Crystal, System, Method, Remark, Activation barrier from the adsorbed reactant [eV], Reverse activation barrier from the separately adsorbed products [eV]
dissociation of adsorbed CH3OH into adsorbed CH2OH and H on Mo(321) with 2.4 preadsorbed Cp ligands per nm², lateral cell area: 1.67 nm², r²SCAN+rVV10//rev-vdW-DF2, the same calculation in rev-vdW-DF2 missed its lab check on clean surfaces' barriers; the layer has a lower arrangement that the search missed, 0.77, 1.22